DFT results

* H2 adsorbed on W(110)-(2×1)-O with 0.5 ML O in threefold hollows, non-dissociative adsorption, θ = 0.88 nm⁻²: vdW-DF2 (remark: not checked against measurements; at best metastable, as a reacted form is lower in r2SCAN+rVV10) E_slab+ads − E_slab − E_ads,free -0.06 eV
* reaction SiH3N(CH3)2* → SiH2N(CH3)2* + H* on Ni-terminated δ-Ni2Si(100) (axes b < a < c) precovered with 1.3 iPr-amd per nm², 1.57 nm² cell, iPr-amd: N,N'-diisopropylacetamidinate: harmonic transition-state theory on rev-vdW-DF2 (remark: this method missed its lab check on clean surfaces' barriers; the layer rearranges into a higher form than its reference, and a lower one may exist; may be too fast, as any rise to the separated fragments isn't counted) log10 of the unblocked reaction probability per gas-surface encounter at 300 °C (no blocking by the layer) 0.0